Simulation summary

tetragonal In5Ti2 (310) in #127, In termination above Ti by r²SCAN -> surface energy 1.0 J/m^2